We ran SevenNet-0 (machine-learned potential) on Zr$_5$Ni$_2$Pt (P$\bar{4}$m2) (remark: doubtful: the cell and its end members may not have kept one structure) and found that its alloy formation enthalpy from the P$\bar{4}$m2 parent compounds Zr$_5$Pt$_3$ and Zr$_5$Ni$_3$ is -27.13 meV atom⁻¹.